First-principles data

Within r²SCAN, a hafnium-on-zirconium substitution ($\mathrm{Hf_{Zr}}$) (14-fold site) in Bi$_2$RuZr$_6$ (P31m, No. 157) (1-in-18 replacement) is found to have a cell length a of 7.979 Å, a lattice parameter c of 3.679 Å, a mean dopant-site bond length (CN = 2) of 2.657 Å and a volume change per atom of -0.170 %.